A Cu_Ga-S_As pair in GaAs (charge -1, atom: S with 1 Cu at 2.35 Å and 3 Ga at 2.42 Å, part of the defect) was studied in PBEsol ΔSCF on r2SCAN geometries (remark: such values missed their lab check, which had only other elements; one k-point can split like atoms by about 0.3 eV), where its S 2p XPS chemical shift vs. S on the As site (q = +1) equals -0.56 eV. Within rev-vdW-DF2, C2H6* → 2 CH3* on Al/Ru-terminated RuAl(110) (remark: not checked against measurements) is found to have an energy change of the surface reaction, each species adsorbed on its own of 0.17 eV. The reaction GeH3* → GeH* + H2(g) (elimination from an adsorbed fragment; the group's H leaves with one of its own H atoms) at two bonded surface atoms (Ge-GeH3 and Ge-H) on otherwise hydrogen-terminated Si(110) surface (1.25 nm² simulation cell) was studied in transition-state theory on ωB97M-V//r2SCAN+rVV10 (remark: not checked against measurements; a higher saddle may lie on the way; the surface rearranged as it relaxed), where its log10(k/s⁻¹) at 400 °C equals -0.2, its log10(k/s⁻¹) at 600 °C equals 2.9, its log10(k/s⁻¹) at 800 °C equals 4.9 and its log10(k/s⁻¹) at 1000 °C equals 6.2. An Al_Hf-V_O pair in monoclinic HfO2 in P2_1/c, No. 14 (oxygen site having 3 hafnium neighbours, mean distance 2.08 Å, excess of spin-up over spin-down worth 0 μB at charge +1 and 1 μB at charge 0) was studied in DD-r2SCAN, where its configuration coordinate displacement ΔQ for the +1/0 transition equals 3.39 amu^½ Å and its largest single-atom relaxation between charge states +1 and 0 equals 0.18 Å. polar orthorhombic (Pca21) Hf0.5Zr0.5O2 with C on 1.56% of the anion sites and compensating vacancies on 1.56% of the O sites (stress-free, one Hf16Zr16CO62 SQS, homogeneous ferroelectric reversal, oxygen shifting across the cation planes via the Pbcm phase) was studied in r2SCAN+rVV10, where its mean distance moved by the anions relative to the cations equals 0.750 Å and its average dynamical charge per anion along the switching path equals -2.10 e. N_i in NiSi2 in Fm-3m, No. 225 (ground-state configuration, N adjacent to 2 Si and 1 Ni, for NH3 reacting to give dissolved N and free H2) was studied in r2SCAN+rVV10 on rescaled r2SCAN geometries (remark: not checked against measurements), where its solution energy without ZPE correction equals 2.45 eV and its heat of solution with the ZPE correction calculated in r2SCAN equals 2.04 eV. Within r2SCAN+rVV10, a neutral Sb atom on As's site in bare (110) face of GaAs with +3.0% strain parallel to the surface (1.44 nm² simulation cell) is found to have a mean Sb–host bond length with Sb in the top atomic layer of 2.64 Å, a mean distance from Sb in the second atomic layer to its bonded host neighbours of 2.63 Å, an avg. Sb-host bond length (Sb in atomic layer 3) of 2.63 Å, a mean Sb-host bond length in the third subsurface layer of 2.62 Å and a d_avg of the Sb–host bonds with Sb in atomic layer 6 of 2.62 Å. polar orthorhombic (Pca21) Hf0.5Zr0.5O2 with Y on 9.38% of the cation sites and V on 9.38% of the cation sites (stress-free, one quasi-random Hf13Zr13Y3V3O64 cell, single domain, axis 1 the long one and 3 along the polarization as counted from fluorite) was studied in HSE (remark: not checked against measurements; the polar phase is strongly distorted; functionals disagree widely), where its thin-film piezoelectric coefficient d33,f along c, substrate-clamped equals -6.43 pm/V.